We ran r2SCAN meta-GGA on Ni₂RhGe (Fmmm, orthorhombic) and found that its mean atomic volume is 12 A^3/atom.
We ran r2SCAN+rVV10 on Na₄BaP₂ (R3̄m, rhombohedral) and found that its mean atomic volume is 25 A^3/atom.
When LaCoZnGa₂ (P4/mmm, tetragonal) is calculated with r2SCAN meta-GGA, the mean atomic volume is 19 A^3/atom.
When Ca2In5Sn5 (P-1) is calculated with r2SCAN meta-GGA, the mean atomic volume is 28 A^3/atom.
When Ti3Ir2Ga3 (P-62m) is calculated with r2SCAN meta-GGA, the mean atomic volume is 16 A^3/atom.
When CoNi₂AuAl₄ (R3̄m, rhombohedral) is calculated with r2SCAN meta-GGA, the mean atomic volume is 13 A^3/atom.
We ran r2SCAN meta-GGA on K₂LiIrH₆ (P3̄m1, trigonal) and found that its mean atomic volume is 14 A^3/atom.
When C₁₄H₉ClN₄O₂ (P2₁, monoclinic) is calculated with r2SCAN+rVV10, the mean atomic volume is 11 A^3/atom.
When Y₁₂Pd₆In (Im3̄, cubic) is calculated with r2SCAN meta-GGA, the mean atomic volume is 26 A^3/atom.
We ran r2SCAN meta-GGA on Zr₃TaSi₂ (Fmm2, orthorhombic) and found that its mean atomic volume is 18 A^3/atom.
When CsLu₂F₈ (Cmmm, orthorhombic) is calculated with r2SCAN meta-GGA, the mean atomic volume is 15 A^3/atom.
When RuMo₂Se₄ (P1̄, triclinic) is calculated with r2SCAN meta-GGA, the mean atomic volume is 22 A^3/atom.
We ran r2SCAN+U+rVV10 on NaVCl₄ (C2/c, monoclinic) and found that its mean atomic volume is 24 A^3/atom.
We ran r2SCAN meta-GGA on La3Zn3Al8 (Immm) and found that its mean atomic volume is 21 A^3/atom.
When Cm(OH)₃ (P6₃/m, hexagonal) is calculated with r2SCAN meta-GGA, the mean atomic volume is 9 A^3/atom.
We ran r2SCAN meta-GGA on Lu₇YO₁₂ (I2₁2₁2₁, orthorhombic) and found that its mean atomic volume is 14 A^3/atom.
When RhIrAl₄ (C2/m, monoclinic) is calculated with r2SCAN meta-GGA, the mean atomic volume is 14 A^3/atom.
We ran r2SCAN meta-GGA on Sr₂Mg₂Zn₁₅ (R3̄m, rhombohedral) and found that its mean atomic volume is 17 A^3/atom.
When Sc₅Sb₂P (Pnma, orthorhombic) is calculated with r2SCAN meta-GGA, the mean atomic volume is 22 A^3/atom.
We ran r2SCAN+U on Li₄Y₃VO₈ (C2, monoclinic) and found that its mean atomic volume is 12 A^3/atom.
We ran r2SCAN meta-GGA on HfRhZn₂ (Pmmn, orthorhombic) and found that its mean atomic volume is 15 A^3/atom.
We ran r2SCAN meta-GGA on Na2GeP2 (Ibam) and found that its mean atomic volume is 23 A^3/atom.
When Ce2WC2 (P42/mnm) is calculated with r2SCAN meta-GGA, the mean atomic volume is 17 A^3/atom.
When LaMg₃Bi₃ (R3̄, rhombohedral) is calculated with r2SCAN+rVV10, the mean atomic volume is 32 A^3/atom.